## Sb2AsS2 in C2/m, Pb substituting for As, 1 in 6
LDA results
substitutional energy: 0.74 eV

## ordered In₀.₅Ga₀.₅S₀.₅Se₀.₅ in #10
PBEsol results
softest optical mode frequency at q = 0 (negative if unstable): 41.55 cm-1